Computed values

WC run on Ru-Ni compound Ru5Ni (space group P-6m2), at p = 20 GPa finished: density of states within about 0.2 eV of the Fermi level = 0.896 states/eV per atom
HSE06 run on Co-W compound CoW (space group Pm-3m), in the unit cell of CoFe finished: density of states within about 0.2 eV of the Fermi level = 0.457 states/eV per atom, spin polarisation near the Fermi level = 14.52 %, largest spin moment on one atom = 1.861 μB
TM run on PtB2 (platinum diboride) (space group Pmmn) finished: density of states within about 0.2 eV of the Fermi level = 0.323 states/eV per atom
HSE06 run on PdNi2Ga (space group P4/mmm), -1.6% biaxial strain in the (110) plane (remark: doubtful: it relaxed to a cell whose proportions differ from the given one's by over 8%) finished: density of states within about 0.2 eV of the Fermi level = 0.241 states/eV per atom, spin polarisation near the Fermi level = -0.51 %, largest spin moment on one atom = 0.755 μB, energy relative to the unstrained cell = 6.155 meV/atom, mean in-plane stress, positive in tension = -4.917 GPa
LDA run on YGaH6 (yttrium gallium hydride) (space group R-3m) finished: density of states within about 0.2 eV of the Fermi level = 0.103 states/eV per atom
SCAN run on La-In-Ga-Al compound La2InGa3Al4 (space group Amm2), ε_[001] = -0.8%, uniaxial finished: density of states within about 0.2 eV of the Fermi level = 0.505 states/eV per atom
OFR2 run on Zr3N2 (space group R-3m), +2.4% uniaxial strain along [1-100], other dimensions held finished: density of states within about 0.2 eV of the Fermi level = 0.485 states/eV per atom
rev-vdW-DF2 run on Ba-Ag-Sn compound BaAgSn (space group P6_3/mmc) finished: density of states within about 0.2 eV of the Fermi level = 1.243 states/eV per atom
HSE12 run on In3NAsSb (space group P3m1) finished: density of states within about 0.2 eV of the Fermi level = 0.133 states/eV per atom
optB88-vdW run on CaHf2Ir2 (space group I4/mmm) finished: density of states within about 0.2 eV of the Fermi level = 0.656 states/eV per atom
PBEsol run on AuPd2Sn (space group P3m1) finished: density of states within about 0.2 eV of the Fermi level = 0.490 states/eV per atom, mean Fermi velocity = 5.247 10⁵ m/s, shear modulus (Hill average) = 15.27 GPa, Young's modulus (Hill average) = 44.06 GPa, elastic constant C11 = 129.9 GPa, elastic constant C12 = 113.2 GPa
r2SCAN run on Hf-Pd compound Hf5Pd (space group P4/mmm) finished: density of states within about 0.2 eV of the Fermi level = 0.983 states/eV per atom, shear modulus (Hill average) = 50.57 GPa, Young's modulus (Hill average) = 132.8 GPa, elastic constant C11 = 203.4 GPa, elastic constant C12 = 53.22 GPa, elastic constant C13 = 102.4 GPa